formula; symmetry; theory; result
monoclinic CuSe2Br; P2_1/c; r2SCAN+rVV10; "conduction-band mass along the layers 1.1 mₑ; conduction-band density-of-states effective mass 1.3 mₑ; NC (300 K) 3.7e+19 per cm³; splitting between the lowest and second-lowest conduction bands 0.02 eV; effective hole mass 1.6 mₑ; in-plane hole mass 1.2 mₑ"
monoclinic uranyl metaborate; C2/c; GW (G0W0@r2SCAN); "Z factor at the valence band edge 0.76; CBM quasiparticle weight Z 0.72"
KCaFeBr5; C2/c; r2SCAN+U+rVV10; ΔHf -1.64 eV/atom
monoclinic RbAgCoCl4; P2_1/m; r2SCAN+U+rVV10; valence-band separation Ev1 − Ev2 within the VBM spin channel 0.01 eV
C10H10HgI2N4; P-1; r2SCAN+rVV10; "⟨V_Bader⟩(Hg) 24.6 Å^3; ⟨V_Bader⟩(C) 10.4 Å^3; ⟨V_Bader⟩(N) 12.5 Å^3; ⟨V_Bader⟩(H) 6.5 Å^3; ⟨V_Bader⟩(I) 50.2 Å^3"
monoclinic bismuth metaphosphate; P2_1/c; r2SCAN meta-GGA; "bismuth 6s occupation number per atom 1.9; Bi 6s-band center vs. VBM (occupied states) -7.34 eV; bismuth 6p occupation number per atom 1.1; Bi 6p-band center vs. VBM (occupied states) -4.97 eV; phosphorus 3p occupation number per atom 1.1; P 3p-band center vs. VBM (occupied states) -5.91 eV"
NiCo2O6; Cmce; r2SCAN+U+rVV10; CBM effective mass 2.00 mₑ
tetragonal NiPdCuAu; I-4m2; r2SCAN meta-GGA; "Js 0.21 T; DOS spin polarization at EF -56 %"